First-principles data

Task: estimate the r2SCAN+rVV10//rev-vdW-DF2 result for adsorbed MoF6 reacting with adsorbed H to give adsorbed MoF5 plus adsorbed HF on the Si-terminated (110) surface of Mo3Si precovered with 14.8 H per nm² (A = 1.35 nm²) (remark: the same calculation in rev-vdW-DF2 missed its lab check on clean surfaces' barriers; the layer rearranges into a higher form than its reference, and a lower one may exist).
Answer: Ea relative to separately adsorbed reactants 2.07 eV and ΔΔE_TS (covered − clean, each vs. gas phase) 0.18 eV

Q: What does GGA-PBEsol give for the band of the bend of OH bonded to Si (mixed with the rock of CH3 bonded to C; the higher in wavenumber of 2 such; one mode per cell) at the reacting site after the step O-HfCl3* + tBuOH → O-HfCl2(OtBu)* + HCl (earlier: HfCl4 binds at O-H and loses Cl as HCl) on (101)-oriented alpha-cristobalite SiO2 with 4.9 Q3 Si-OH surface sites per nm² (simulation cell of 1.6 nm²) (remark: not checked against measurements; the product may have lower forms; rough, from few k-points)?
A: The infrared intensity per cell, sum of the two in-plane polarizations is 33 km/mol.

Task: estimate the r²SCAN result for Ag migration by the interstitial mechanism in Si2N2O (Cmc21) (path: the lowest for long-range travel along one line, charge 0) (remark: the supercell may bias an open shell's anisotropy; not checked against measurements).
Answer: migration barrier at a hydrostatic volumetric strain of -1.5% 0.484 eV, migration barrier at a hydrostatic volumetric strain of +1.5% 0.458 eV, diffusion barrier at -2% equibiaxial strain in the (001) plane 0.590 eV, diffusion barrier at +2% equibiaxial strain in the (001) plane 0.384 eV, activation energy for migration with uniaxial stress along [100] giving -1% strain 0.484 eV and activation energy for migration with uniaxial stress along [100] giving +1% strain 0.469 eV

Q: What does r²SCAN give for S_{N}-H_{i} in c-BN (defect charge of 0)?
A: The 3-atom average of the N net atomic charge (Bader) at 4.0 Å from the defect center is -2.19 e and the q_Bader(B) for one atom 4.5 Å from the defect center is 2.19 e.

Q: What does GGA-PBEsol give for the solute element W at the (0001)-oriented free surface of Ru (P6_3/mmc) (unreconstructed vicinal (01-19) surface with alternating A and B steps, mean terrace width 10.5 Å, close-packed B step (triangular microfacet), W adatom at a terrace hcp site, one W per 8.1 Å of step length)?
A: The vertical distance above the unrelaxed terrace plane is 1.68 Å and the minimum W-Ru distance is 2.34 Å.

Q: What does HSE06 on r2SCAN geometries give for 3C-SiC (space group F-43m) doped with 1.5×10²¹ cm⁻³ S occupying 3.12% of the Si sites (neutral dopants in a periodic supercell, lattice constants fixed at the undoped r2SCAN values, 3m site symmetry, without SOC) (remark: not checked against measurements)?
A: The E(lowest split CBM level, doped) − E_CBM(undoped) is -1.175 eV, the spectral weight of the lowest level formed by splitting of the conduction band edge Ec is 11 %, the change in energy on doping of the second-lowest level arising from the conduction band edge splitting is 0.045 eV, the Bloch spectral weight of the next-to-lowest level of the split CB edge is 66 %, the doping-induced shift of the third-lowest sublevel of the split conduction band edge is 0.514 eV and the w3 of the split conduction band minimum is 13 %.

Task: estimate the HISS result for C replacing one Si atom near the interface of the HfO2/Si(001) stack after H addition (depth 3.2 Å in the Si, upper (001) face against HfO2, interface 1) (remark: one site in one model; a metastable level in HSE06; the same calculation in HSE06 missed its lab check).
Answer: (0/-1) charge transition level above the Si VBM 0.97 eV

Q: What does PBEsol on HSE06 geometries give for the Zr_{Al} defect in wurtzite AlN (P6_3mc) (charge -1, spin 1, about C3v symmetry, nucleus: N with 3 Al at 1.85 Å and 1 Zr at 2.34 Å, 2.34 Å from the atom with the most spin)?
A: The a_iso(¹⁴N) is -2.01 MHz, the axial part b of the ¹⁴N hyperfine interaction (A∥ = a_iso + 2b) is -0.48 MHz, the e²Qq/h (¹⁴N) is 0.02 MHz and the N↑ − N↓ in the atom's Voronoi cell is 0.068 electrons.